Simulation summary

1. BaNa2Rb2Sb2 (R-3m): r2SCAN+rVV10 computed Eg 1.1 eV
2. GeSn3Sr2 (Pmm2): DFT-r2SCAN first-neighbor distance r(Sn–Ge) 2.73 angstrom, dNN(Sn–Sn) 2.84 angstrom, first-neighbor distance r(Sr–Ge) 3.44 angstrom, first-neighbor distance r(Sr–Sn) 3.55 angstrom